Calculated properties

GGA-PBEsol predicts that Ta2WNb3 (space group Amm2) has a longitudinal speed of sound in a polycrystal of 4.605 km/s, a transverse speed of sound in a polycrystal of 2.009 km/s and an elastic Debye temperature of 261.6 K. GGA-PBEsol gives Ag2HgGeTeSSe2 (space group P1) a volume of 26.1 Å³ per atom. r²SCAN predicts that ScCoFeGe2 (space group I-4m2) (-1.5% (001) biaxial strain) (remark: without LO-TO splitting) has a highest zone-center phonon of 353 cm⁻¹. PBEsol+DMFT gives MgZrRu4 (space group F-43m) a largest lasting moment of a d shell in the paramagnet of 0.198 μB, a largest instantaneous moment of a d shell of 1.553 μB and a mass enhancement of the quasiparticles of 1.257. GGA-PBEsol predicts that CdPbSnS3 (space group Pmn21) has a bulk modulus of 46 GPa. r²SCAN gives NbNi2 (space group Immm) (+1.2% (001) biaxial strain) a lattice constant a of 2.838 Å, a lattice constant b of 3.530 Å, a lattice constant c of 7.803 Å, a density of 8.934 g/cm³, a mean distance to the nearest neighbour of 2.573 Å and a shortest distance from Ni to its first shell of neighbours of 2.573 Å. SCAN0 gives CdGa2Se2Te2 (space group C2) a volume of 28.9 Å³ per atom. mBEEF gives ordered Hf0.5Zr1.5GeN (space group P3m1) a formation energy of -1.23 eV per atom. HSE06 predicts that ordered BiSe0.5S0.5 (space group R3m) has a lowest optical phonon at the zone centre (negative if imaginary) of -40.24 cm⁻¹. r²SCAN gives BaAu2Ga2 (space group I4/mmm) ([001] axis strained uniaxially by +2.25%) (remark: without LO-TO splitting) a highest zone-center phonon of 161 cm⁻¹. LDA gives Sb2S2Se (space group R-3m) a formation energy of -0.28 eV per atom. HSE12 gives ordered Mg0.2Zn0.8Se0.4Te0.6 (space group R3m) ([1-100] axis strained uniaxially by +2%) a calculated smallest direct gap of 1.778 eV, an energy relative to the unstrained cell of 2.118 meV/atom and a uniaxial stress, positive in tension of 1.247 GPa. GGA-PBEsol predicts that Ca2Y4PtAu5 (space group I4/mmm) has a formation energy of -0.88 eV per atom. GGA-PBEsol gives Cu2Au7 (space group P-31m) a volume of 15.9 Å³ per atom. M05-2X predicts that CuAgCl2 (space group P-4m2) has a calculated band gap of 5.13 eV. MACE-MPA-0 (machine-learned potential) gives MnFe2Ni (space group R-3m) a bulk modulus of 155 GPa.